Simulation summary

Crystal & System & Functional & Remark & log10(net TOF / s⁻¹) at 150 °C, without competing reactions & log10(net TOF / s⁻¹) at 250 °C, without competing reactions & log10(net TOF / s⁻¹) at 350 °C, without competing reactions \\
\hline
wurtzite-type CoO(0001) surface with a bridging OH coverage of 5.7 nm⁻² (model of the native oxide of Co) & reaction Ru(tmm)(CO)3 → Ru(tmm)(CO)2* + CO (Ru(tmm)(CO)3 = tricarbonyl(trimethylenemethane)ruthenium) at a full inhibitor layer of acetic acid (bound by AcOH + OH* → C2H3O2* + H2O; 5.7 per nm²), A = 1.40 nm², P = 10 Pa & transition-state theory on optB88-vdW//r2SCAN+rVV10 & not checked against measurements; from a constrained structure, not a true saddle; the final products' energy is unknown; this method nearly closes the oxide's gap; with estimated vibrations & -57.4 & -46.5 & -39.2 \\